compound, space group, case, theory, remark, γ_surf [J/m^2]
LaCN2F(100) surface, "Cmcm, no. 63", 3.8 Å thin film, optPBE-vdW, doubtful: it includes the strain energy of another functional's geometry, 0.55
RhSc4Mg3(110) surface, "P4/mmm, no. 123", 11.5 Å thin film, DFT (r2SCAN), -, 1.16